{"compound": "a-In-Zn-O (cation ratio In:Zn = 5:1)", "system": "In atom (bonded to 6 O at 2.13 to 2.29 Å), defect-free, quenched sample 5", "method": "r2SCAN", "remark": "such values missed their lab check, which had only other elements; a learned potential made the glass", "QCC C_Q for In-115 [MHz]": 127, "EFG asymmetry parameter η": 0.41}
{"compound": "CdTe (F-43m) with Cu on 3.12% of the Cd sites (4.5×10²⁰ cm⁻³)", "system": "periodic array of neutral dopants, at the undoped r2SCAN+rVV10 lattice, no spin-orbit coupling", "method": "TASK on r²SCAN geometries", "remark": "the same calculation in HSE06 missed its lab check", "optical band gap widening [eV]": 0.029}
{"compound": "amorphous phase of In-Ga-Zn-O with 4:2:3 cation stoichiometry", "system": "Zn atom (neighbours O at 1.90, 2.07 and 2.08 Å; H at 1.57 Å; nearest metal In at 3.07 Å; 1.57 Å from the defect) at an O vacancy holding one H (charge -1; as H on metal; the missing O was bonded to 3 In and 1 Zn; nearest metals In at 2.0 Å, In at 2.0 Å, Zn at 2.3 Å, In at 2.7 Å and Zn at 3.2 Å)", "method": "r²SCAN ΔSCF", "remark": "not checked against measurements; a learned potential made the glass; it may ionize in a larger cell; metals trap two of the electrons, and in HSE06 such forms are almost never as stable as charge +1; without the cell's charged background, about 0.2 eV higher per unit of positive charge", "Zn 2p core-level shift (CLS) from the mean Zn binding energy in the pristine film [eV]": -0.17}
{"compound": "SiH2Cl2(ads) → SiH2Cl(ads) + Cl(ads) on Si-terminated NbSi2(10-12), CH3-precovered at 7.8 nm⁻²", "system": "1.53 nm² cell", "method": "RPBE//rev-vdW-DF2", "remark": "the surface itself rearranges; the layer rearranges into a higher form than its reference, and a lower one may exist; may include a further rebuilding of the surface", "transition-state energy relative to the separately adsorbed products [eV]": 1.35}
{"compound": "Hf", "space_group": "P63/mmc", "system": "Pt migration by the vacancy mechanism, on Hf's site, paired with a vacancy of Hf", "method": "r2SCAN", "μ(Pt) at the transition state [Bohr magnetons]": 0, "V_rel (saddle point) [Å^3]": -13.9, "closest Pt-Hf contact in the saddle-point configuration [Å]": 2.59}
{"compound": "amorphous phase of In-Ga-Zn-O with 5:1:3 cation stoichiometry", "system": "O atom (bonded to 2 In and 1 Zn; to 3 In and 1 Zn without the defect; 3.06 Å from the defect) at interstitial H (charge -1; as a hydroxyl; nearest metals In at 2.5 Å, In at 2.6 Å, In at 2.6 Å, Ga at 2.7 Å and Zn at 3.0 Å)", "method": "r2SCAN", "remark": "such values missed their lab check; a learned potential made the glass; it may ionize in a larger cell; metals trap two of the electrons, and in HSE06 such forms are almost never as stable as charge +1; the sign means little, as η is near 1", "¹⁷O quadrupolar coupling constant C_Q [MHz]": 2.47, "EFG asymmetry parameter η": 0.97}
{"compound": "a single Ge adatom on Al(100)", "method": "transition-state theory on RPBE with r²SCAN+rVV10's prefactor", "remark": "the same calculation in r2SCAN+rVV10 missed its lab check on barriers", "site-to-site jump frequency per path along the easiest direction at 25 °C [s⁻¹]": 1.6, "site-to-site jump frequency per path along the easiest direction at 100 °C [s⁻¹]": 480, "site-to-site jump frequency per path along the easiest direction at 250 °C [s⁻¹]": 300000, "site-to-site jump frequency per path along the easiest direction at 400 °C [s⁻¹]": 1.1e+07}
{"compound": "bare GaAs(110)", "system": "etch step (*As)2(*AsH)GaCl → the surface without it + GaCl(g) (GaCl leaving; once the site has reacted with 1 HCl), 1.35 nm² cell", "method": "r²SCAN+rVV10", "remark": "its k-points omit Γ, so the gap may be too wide", "slab valence band maximum (VBM) including surface states, relative to vacuum, before reaction [eV]": -5.77, "slab conduction band minimum (CBM) including surface states, relative to vacuum, before reaction [eV]": -4.06, "top of the slab's occupied states relative to vacuum at the end of the step, with any evolved gas removed [eV]": -5.48, "vacuum-aligned lowest unoccupied level of the product slab, free of gaseous products [eV]": -4.13}